Simulation summary

Mg₂₀Sb₁₃ (C2/m) / r²SCAN+rVV10 (remark: the magnetic order is undecided) / maximum magnetic moment on an individual atom 0.09 μB / saturation magnetisation μ_0M_s 0.01 T / magnitude of the spin polarisation P at the Fermi energy 14 %
Heusler Co₂MnSi / r²SCAN / maximum magnetic moment on an individual atom 3.08 μB / saturation magnetisation μ_0M_s 1.34 T / magnitude of the spin polarisation P at the Fermi energy 100 % / magnetic energy difference ΔE = E_other − E_FM (lowest-energy other order) 182 meV per magnetic atom [experimental value: ordered moment 3.57 μB (Heusler, for Mn), saturation magnetisation 1.27 T (full Heusler)]
Sc₆Cu₁₆Al₇ (Fm3̄m) / r²SCAN (remark: the magnetic order is undecided) / maximum magnetic moment on an individual atom 0.06 μB / saturation magnetisation μ_0M_s 0.03 T / magnitude of the spin polarisation P at the Fermi energy 4 %
Gd₂MgZrO₆ (Ibca) / HSE06 / maximum magnetic moment on an individual atom 6.86 μB / saturation magnetisation μ_0M_s 0.00 T / magnetic energy difference ΔE = E_other − E_FM (lowest-energy other order) -2 meV per magnetic atom
Sc3O (R-3m) / r²SCAN (remark: the magnetic order is undecided) / maximum magnetic moment on an individual atom 0.44 μB / saturation magnetisation μ_0M_s 0.13 T / magnitude of the spin polarisation P at the Fermi energy 13 % / magnetic energy difference ΔE = E_other − E_FM (lowest-energy other order) -1.1 meV per magnetic atom
FeNi₂Te (Amm2) / r²SCAN (remark: the magnetic order is undecided) / maximum magnetic moment on an individual atom 3.12 μB / saturation magnetisation μ_0M_s 0.70 T / magnitude of the spin polarisation P at the Fermi energy 21 % / magnetic energy difference ΔE = E_other − E_FM (lowest-energy other order) 0.0 meV per magnetic atom
Pt₆₃Bi (Fm3̄m) / r²SCAN (remark: the magnetic order is undecided) / maximum magnetic moment on an individual atom 0.24 μB / saturation magnetisation μ_0M_s 0.15 T / magnitude of the spin polarisation P at the Fermi energy 17 % / magnetic energy difference ΔE = E_other − E_FM (lowest-energy other order) 1 meV per magnetic atom
Ca₇BeNb₈F₄₈ (P1) / r²SCAN (remark: the magnetic order is undecided) / maximum magnetic moment on an individual atom 0.49 μB / saturation magnetisation μ_0M_s 0.09 T / magnetic energy difference ΔE = E_other − E_FM (lowest-energy other order) 0.0 meV per magnetic atom
NaNi₂SnTe₂ (P6₃/mmc) / r²SCAN (remark: the magnetic order is undecided) / maximum magnetic moment on an individual atom 0.66 μB / saturation magnetisation μ_0M_s 0.00 T / magnitude of the spin polarisation P at the Fermi energy 0.00 % / magnetic energy difference ΔE = E_other − E_FM (lowest-energy other order) -0.3 meV per magnetic atom
Gd2V2O2Se3 (P3m1) / r²SCAN / maximum magnetic moment on an individual atom 6.86 μB / saturation magnetisation μ_0M_s 0.00 T / magnetic energy difference ΔE = E_other − E_FM (lowest-energy other order) -77 meV per magnetic atom
Fe₆CoAu₂ (P4/nmm) / r²SCAN (remark: the magnetic order is undecided) / maximum magnetic moment on an individual atom 3.11 μB / saturation magnetisation μ_0M_s 1.82 T / magnitude of the spin polarisation P at the Fermi energy 33 % / magnetic energy difference ΔE = E_other − E_FM (lowest-energy other order) 1 meV per magnetic atom
Pt2NiGa (Fmmm) / r²SCAN / maximum magnetic moment on an individual atom 0.68 μB / saturation magnetisation μ_0M_s 0.18 T / magnitude of the spin polarisation P at the Fermi energy 54 % / magnetic energy difference ΔE = E_other − E_FM (lowest-energy other order) 14 meV per magnetic atom
CoGa₂N₃ (P4̄m2) / r²SCAN / maximum magnetic moment on an individual atom 1.53 μB / saturation magnetisation μ_0M_s 0.00 T / magnitude of the spin polarisation P at the Fermi energy 0.00 % / magnetic energy difference ΔE = E_other − E_FM (lowest-energy other order) -84 meV per magnetic atom
Cu₆HfO₈ (Fm3̄m) / r²SCAN+U / maximum magnetic moment on an individual atom 0.62 μB / saturation magnetisation μ_0M_s 0.00 T / magnetic energy difference ΔE = E_other − E_FM (lowest-energy other order) -52 meV per magnetic atom
CaEu2As4 (Fdd2) / r²SCAN+rVV10 / maximum magnetic moment on an individual atom 6.75 μB / saturation magnetisation μ_0M_s 0.92 T / magnitude of the spin polarisation P at the Fermi energy 84 % / magnetic energy difference ΔE = E_other − E_FM (lowest-energy other order) 12 meV per magnetic atom
Co₃FeNb₂O₉ (P3̄) / r²SCAN+rVV10 / maximum magnetic moment on an individual atom 3.54 μB / saturation magnetisation μ_0M_s 0.07 T / magnetic energy difference ΔE = E_other − E_FM (lowest-energy other order) -1 meV per magnetic atom
Co₂ScO₂(BO₃) (Pbam) / r²SCAN (remark: the magnetic order is undecided) / maximum magnetic moment on an individual atom 2.57 μB / saturation magnetisation μ_0M_s 0.00 T / magnetic energy difference ΔE = E_other − E_FM (lowest-energy other order) -20 meV per magnetic atom
Co9Ru9InGaAl16 (Pmmm) / r²SCAN / maximum magnetic moment on an individual atom 0.91 μB / saturation magnetisation μ_0M_s 0.00 T / magnitude of the spin polarisation P at the Fermi energy 0.00 % / magnetic energy difference ΔE = E_other − E_FM (lowest-energy other order) -26 meV per magnetic atom
Ba₈Y₄CuW₃O₂₄ (I4/mmm) / r²SCAN+U / maximum magnetic moment on an individual atom 0.71 μB / saturation magnetisation μ_0M_s 0.00 T / magnetic energy difference ΔE = E_other − E_FM (lowest-energy other order) -8 meV per magnetic atom
Li₃As₄O₁₂ (P1̄) / r²SCAN+rVV10 (remark: the magnetic order is undecided) / maximum magnetic moment on an individual atom 0.40 μB / saturation magnetisation μ_0M_s 0.06 T / magnetic energy difference ΔE = E_other − E_FM (lowest-energy other order) 0.0 meV per magnetic atom
KSc₂PaS₄ (R3̄m) / r²SCAN / maximum magnetic moment on an individual atom 0.56 μB / saturation magnetisation μ_0M_s 0.00 T / magnitude of the spin polarisation P at the Fermi energy 0.00 % / magnetic energy difference ΔE = E_other − E_FM (lowest-energy other order) -11 meV per magnetic atom
KBa₂CoN₃ (P2₁/m) / r²SCAN / maximum magnetic moment on an individual atom 1.38 μB / saturation magnetisation μ_0M_s 0.00 T / magnitude of the spin polarisation P at the Fermi energy 0.00 % / magnetic energy difference ΔE = E_other − E_FM (lowest-energy other order) -47.2 meV per magnetic atom
MgMn2P2 (P-3m1) / r²SCAN / maximum magnetic moment on an individual atom 3.74 μB / saturation magnetisation μ_0M_s 0.00 T / magnetic energy difference ΔE = E_other − E_FM (lowest-energy other order) -451 meV per magnetic atom
BaMn₄FeGe₃ (P4/mmm) / r²SCAN (remark: the magnetic order is undecided) / maximum magnetic moment on an individual atom 3.46 μB / saturation magnetisation μ_0M_s 0.00 T / magnitude of the spin polarisation P at the Fermi energy 0.00 % / magnetic energy difference ΔE = E_other − E_FM (lowest-energy other order) -1 meV per magnetic atom
NaCu2Mn2V3O12 (C2/c) / r²SCAN (remark: the magnetic order is undecided) / maximum magnetic moment on an individual atom 3.68 μB / saturation magnetisation μ_0M_s 0.39 T / magnetic energy difference ΔE = E_other − E_FM (lowest-energy other order) -27 meV per magnetic atom
Ti₃₃GeSi₁₄ (F222) / r²SCAN / maximum magnetic moment on an individual atom 0.29 μB / saturation magnetisation μ_0M_s 0.00 T / magnitude of the spin polarisation P at the Fermi energy 0.00 %
OsTe₁₅O₄₈ (R3̄) / r²SCAN (remark: the magnetic order is undecided) / maximum magnetic moment on an individual atom 0.79 μB / saturation magnetisation μ_0M_s 0.03 T / magnetic energy difference ΔE = E_other − E_FM (lowest-energy other order) -1 meV per magnetic atom
Mn₂Au₂OS₃ (P3m1) / r²SCAN (remark: the magnetic order is undecided) / maximum magnetic moment on an individual atom 3.73 μB / saturation magnetisation μ_0M_s 0.00 T / magnitude of the spin polarisation P at the Fermi energy 0.00 % / magnetic energy difference ΔE = E_other − E_FM (lowest-energy other order) -2 meV per magnetic atom
MnTi₄GeO₁₂ (Cmmm) / r²SCAN+U / maximum magnetic moment on an individual atom 2.59 μB / saturation magnetisation μ_0M_s 0.00 T / magnetic energy difference ΔE = E_other − E_FM (lowest-energy other order) -4 meV per magnetic atom
V₅TcNi₂ (P4̄m2) / r²SCAN / maximum magnetic moment on an individual atom 0.48 μB / saturation magnetisation μ_0M_s 0.24 T / magnitude of the spin polarisation P at the Fermi energy 36 % / magnetic energy difference ΔE = E_other − E_FM (lowest-energy other order) 9 meV per magnetic atom
Ni2Mn2Th5N9 (I4/mmm) / r²SCAN+rVV10 / maximum magnetic moment on an individual atom 2.40 μB / saturation magnetisation μ_0M_s 0.00 T / magnitude of the spin polarisation P at the Fermi energy 0.00 % / magnetic energy difference ΔE = E_other − E_FM (lowest-energy other order) -123 meV per magnetic atom
MnThU₃N₈ (I4mm) / r²SCAN / maximum magnetic moment on an individual atom 2.32 μB / saturation magnetisation μ_0M_s 0.00 T / magnetic energy difference ΔE = E_other − E_FM (lowest-energy other order) -270 meV per magnetic atom